Neutral Zn on the Cd site (next to 3 S and 1 Te) in monoclinic Cd2Zn2S3Te (Pm) (32-atom cell, μi = μi(pure element)) was studied in LDA (remark: doubtful: it includes the strain energy of another functional's geometry), where its formation energy equals -0.06 eV.
Neutral Sb on the Te site (site 2 of 3) in triclinic Sc5SbTe5 (P-1) (33-atom cell, μi = μi(pure element)) was studied in MACE-MPA-0 (machine-learned potential), where its formation energy equals 0.74 eV.
A neutral Cu vacancy (11-fold site) in monoclinic TiCu2Al3 (Pm) (24-atom cell, μi = μi(pure element)) was studied in HSE06 (remark: doubtful: it includes the strain energy of another functional's geometry), where its formation energy equals 1.50 eV.
A neutral Ba interstitial in BaNb2O6 (C2/m) (27-atom cell, from the pure elements) was studied in PBEsol, where its formation energy equals 0.17 eV.
Within r2SCAN+SOC, a neutral Sc vacancy (site 1 of 4) in orthorhombic Sc7Ga3N2 (Cmmm) (24-atom cell, μi = μi(pure element)) is found to have a formation energy of 2.59 eV.
A neutral S vacancy (next to 2 Cd and 2 Ga) in monoclinic AgCd2GaS2Se2 (Pm) (32-atom cell, μi = μi(pure element)) was studied in r2SCAN, where its formation energy equals 3.37 eV.
A neutral Mg vacancy (site 3 of 3) in Mg3PdCu (Cmcm) (30-atom cell, from the pure elements) was studied in HSE06 (remark: doubtful: it includes the strain energy of another functional's geometry), where its formation energy equals 1.49 eV.
Within r2SCAN, neutral Al on the Cu site in tetragonal HfZrPd2Cu2Al2 (P-4m2) (32-atom cell, μi = μi(pure element)) is found to have a formation energy of -0.05 eV.
Within r2SCAN+rVV10, a neutral Al vacancy (8-fold site) in Ti2CoCuAl4 (R-3m) (32-atom cell, from the pure elements) (remark: doubtful: it includes the strain energy of another functional's geometry) is found to have a formation energy of -1.05 eV.
Neutral Cl on the As site (site 1 of 2) in monoclinic Ba4As2ClI (P2/m) (32-atom cell, μi = μi(pure element)) was studied in LDA (remark: doubtful: it includes the strain energy of another functional's geometry), where its formation energy equals -0.46 eV.
A neutral As vacancy (site 2 of 3) in rhombohedral Al5As3Sb2 (R3m) (40-atom cell, μi = μi(pure element)) was studied in r2SCAN, where its formation energy equals 4.18 eV.
Within r2SCAN+D3(BJ), a neutral Ti vacancy in rhombohedral Mg2Ti3AlS8 (R-3m) (28-atom cell, μi = μi(pure element)) (remark: doubtful: it includes the strain energy of another functional's geometry) is found to have a formation energy of 4.35 eV.
A neutral In vacancy (12-fold site) in tetragonal ScAuIn5 (P4/mmm) (28-atom cell, μi = μi(pure element)) was studied in MACE-MPA-0 (machine-learned potential) (remark: doubtful: it relaxed to a cell whose proportions differ from the given one's by over 8%), where its formation energy equals 0.56 eV.
Neutral Zr on the Ti site in cubic ZrTi3N (Pm-3m) (40-atom cell, μi = μi(pure element)) was studied in SevenNet-l3i5 (machine-learned potential), where its formation energy equals 0.35 eV.
A neutral As-on-Sb antisite in In4As3Sb (I-42m) (32-atom cell, from the pure elements) was studied in r2SCAN, where its formation energy equals -0.32 eV.
Neutral Cu on the Ag site in tetragonal Rb2AgCuBr4Cl2 (I4/mmm) (40-atom cell, μi = μi(pure element)) was studied in HSE06 (remark: doubtful: it includes the strain energy of another functional's geometry), where its formation energy equals -0.40 eV.
A neutral Se-on-Hg antisite in Cd2Hg2SeTe3 (Amm2) (32-atom cell, from the pure elements) was studied in LDA (remark: doubtful: it includes the strain energy of another functional's geometry), where its formation energy equals 1.38 eV.
Neutral In on the P site (site 3 of 7) in rhombohedral InGa4Al2P7 (R3m) (42-atom cell, μi = μi(pure element)) was studied in r2SCAN, where its formation energy equals 4.26 eV.
A neutral Mg-on-Nb antisite in MgNbZn2 (P4/mmm) (32-atom cell, from the pure elements) was studied in vdW-DF-cx (remark: doubtful: it includes the strain energy of another functional's geometry), where its formation energy equals 0.39 eV.
Within optB88-vdW, neutral interstitial Ga in tetragonal SrPt2GaGe (P4/nmm) (30-atom cell, μi = μi(pure element)) (remark: doubtful: it includes the strain energy of another functional's geometry) is found to have a formation energy of 2.27 eV.
Within PBEsol, neutral As on the Ge site in monoclinic AgGeAsO5 (C2/c) (32-atom cell, μi = μi(pure element)) is found to have a formation energy of 2.34 eV.
Neutral interstitial Ge in tetragonal Sr2Rh3PdGe4 (P-4m2) (30-atom cell, μi = μi(pure element)) was studied in PET-OMAD-S (machine-learned potential), where its formation energy equals 1.92 eV.
Neutral Si on the Ru site in orthorhombic MgRuSi4 (Fmmm) (24-atom cell, μi = μi(pure element)) was studied in PBEsol (remark: doubtful: it relaxed to a cell whose proportions differ from the given one's by over 8%), where its formation energy equals 5.06 eV.
Within PET-OMAD-S (machine-learned potential), a neutral S vacancy (site 6 of 7) in trigonal Nb2Mo2S7Se (P3m1) (36-atom cell, μi = μi(pure element)) (remark: doubtful: it includes the strain energy of another functional's geometry) is found to have a formation energy of 3.17 eV.